First-principles data

DD-RSH-CAM gives Sr5TeSe4 (space group I4/mmm) (at 1 GPa) a theoretical band gap of 3.4 eV.

HSE06 gives YGaAlAs3 (space group C2221) a theoretical band gap of 1.7 eV.

HSE06 predicts that Gd3ScO (space group Pm-3m) (+1.2% biaxial strain in the (001) plane) (remark: not the ground state) has a density of states within about 0.2 eV of the Fermi level of 0.466 states/eV per atom, a spin polarisation near the Fermi level of 19.71 %, a largest spin moment on one atom of 7.285 μB, an energy relative to the unstrained cell of 2.058 meV/atom and a mean in-plane stress, positive in tension of 1.104 GPa.

PBEsol gives TiNbGaAl (space group Pmmm) a volume of 16 Å³ per atom.

r²SCAN gives CuY2S3 (space group P-3m1) a density of 4.731 g/cm³, a mean distance to the nearest neighbour of 2.679 Å, a lattice constant a of 3.876 Å, a lattice constant c of 9.106 Å and a mean distance from the Cu site to its 6 nearest neighbours of 2.620 Å.

optB88-vdW gives LaRhGe3 (space group I4mm) (on the lattice of LaCoGe3) a density of states within about 0.2 eV of the Fermi level of 0.307 states/eV per atom.

HISS gives LaPtGa3 (space group Fmm2) a theoretical band gap of 0.0 eV.

HLE16 predicts that HfSiGe2O8 (space group P2/m) has a theoretical band gap of 2.2 eV.

HSE06 predicts that MgCuInS3 (space group Cm) (remark: doubtful: it includes the strain energy of another functional's geometry) has a formation energy of -0.9 eV per atom.

PBEsol gives KAgAsCl6 (space group C2) a lowest optical phonon at the zone centre (negative if imaginary) of 28.44 cm⁻¹.

MS-PBEl gives D022 NbNi3 (+1% uniaxial strain along [001]) a density of states within about 0.2 eV of the Fermi level of 0.413 states/eV per atom, a mean Fermi velocity of 4.099 10⁵ m/s, an energy relative to the unstrained cell of 0.924 meV/atom and a uniaxial stress, positive in tension of 2.447 GPa.

PBEsol+D3(BJ) predicts that Mg3S2Se (space group Immm) (remark: without LO-TO splitting) has a highest zone-center phonon frequency of 300 cm⁻¹.

HSE06 gives titanium nickel stannide (TiNiSn) (space group P63/mmc) (remark: doubtful: it includes the strain energy of another functional's geometry) a formation energy of -0.4 eV per atom.

PET-OMat-S (machine-learned potential) gives magnesium carbodiimide (MgCN2) (space group Pnma) a volume of 11 Å³ per atom.

LDA gives BiSeBr (space group P21/m) a volume of 31 Å³ per atom.

r²SCAN predicts that CmPd2 (space group Fd-3m) (remark: not the ground state) has a net magnetic moment of 2.4 μB per atom.

HSE12+SOC gives Ti6HfNb2In3 (space group Cmmm) (+2.4% biaxial strain in the (001) plane) a theoretical band gap of 0.0 eV.

HSE06 predicts that BaPd2Zn2 (space group Fmmm) has a theoretical band gap of 0.0 eV.

OFR2 gives Hf2Ti2CN3 (space group Pmm2) a density of states within about 0.2 eV of the Fermi level of 0.365 states/eV per atom.

LDA gives Sr2HgGe (space group Fm-3m) a theoretical band gap of 0.0 eV.

SevenNet-0 (machine-learned potential) gives LaPd2Pt2Ag (space group Imm2) a volume of 19 Å³ per atom.

GFN1-xTB (tight binding) gives Ga2AlBAs4 (space group I-42m) a volume of 20 Å³ per atom.

r2SCAN+rVV10 gives CsLaS2 (space group R3m) a volume of 32 Å³ per atom.

PBEsol predicts that PbSb2O6-type calcium metaantimonate (space group P-31m) (-3% biaxial strain in the (0001) plane) has a theoretical smallest direct gap of 3.646 eV.

HISS predicts that CoAl4 (space group R-3m) (remark: doubtful: the run may have ended in a false, metastable or unconverged electronic or spin state) has a net magnetic moment of 0.3 μB per atom.

PBEsol predicts that CdCuOS (space group P4/nmm) has a volume of 16 Å³ per atom.

PET-OMat-S (machine-learned potential) predicts that Ag5Sn (space group P-62m) (-2% biaxial strain in the (0001) plane) has a lowest optical phonon at the zone centre (negative if imaginary) of 51.27 cm⁻¹.

HSE06 predicts that SrNb2S6 (space group C2/m) has a theoretical smallest direct gap of 1.853 eV.

r²SCAN predicts that manganese monophosphide (MnP) (space group Cmcm) has a density of 6.297 g/cm³, a mean distance to the nearest neighbour of 2.217 Å, a lattice constant a of 2.940 Å, a lattice constant b of 7.831 Å, a lattice constant c of 3.937 Å and a mean distance from the P site to its 2 nearest neighbours of 2.217 Å. Measurements on MnP (Pnma) find a density of 5.706 g/cm³ (X-ray).

PBEsol gives SrPbSn2O6 (space group Imm2) a long-wavelength refractive index (mean over directions) of 2.308.

LDA gives Ag2CdSnTe4 (space group I-42m) (remark: without LO-TO splitting) a highest zone-center phonon frequency of 188 cm⁻¹.

r2SCAN+D3(BJ) predicts that In2Sb2TeSe5 (space group Pm) has a formation energy of -0.4 eV per atom.